Calculated properties

Within r2SCAN+U, Ca₂CoTiO₆ (space group P2₁/c, No. 14) is found to have an antiferromagnetic ordering temperature of 4.1 K, a magnetic transition temperature from mean-field theory (MFT) of 5.2 K, a Curie–Weiss temperature of -5.9 K, a magnon band width of 3.3 meV, a maximum spin-wave velocity of 2.2 km/s and a lowest spin-wave speed c_min of 1.2 km/s.
Within r2SCAN, Na₂Sc₂TcO₆ (space group C2/m, No. 12) is found to have an antiferromagnetic ordering temperature of 5.3 K, a magnetic transition temperature from mean-field theory (MFT) of 7.1 K, a Curie–Weiss temperature of 2.8 K, a magnon band width of 1.8 meV, a maximum spin-wave velocity of 0.45 km/s and a lowest spin-wave speed c_min of 0.28 km/s.